First-principles data

a free-standing (101) film of 7 cation layers cut from polar orthorhombic (Pca21) Hf0.5Zr0.5O2, polar axis c, Hf and Zr in alternate planes, bare
functional: HSE06 on r2SCAN+rVV10 geometries
remark: this method missed its lab check; the k-mesh can miss a band edge
E_vac − E_VBM(bulk) at the positive polar surface: 6.31 eV
ionisation energy from the bulk band edge (polarisation's negative face): 8.34 eV